First-principles data

Li4SrSe2Br2 [P4/mmm], +1.5% uniaxial strain along [110] / PBE / mean transverse normal strain -0.357 %